formula & symmetry & method & result \\
\hline
CCTO (CaCu$_3$Ti$_4$O$_{12}$) & - & DFT-r2SCAN & formation energy from the elements -2.58 eV atom⁻¹ \\
trigonal AsTeI & P3m1, #156 & r²SCAN+rVV10 & average volume per atom 31.9 Å3/atom \\